Computed values

Calculations on a Br-for-As substitution in ordered Ga0.875Al0.125As (space group F-43m, cubic) (ordered alloy, 16e site, 4 Ga neighbours at a mean 2.46 Å) with DD-RSH-CAM yield a minimum Br–Ga interatomic distance in charge state +1 of 2.72 Å and an off-center displacement of Br (charge state +1) of 0.05 Å.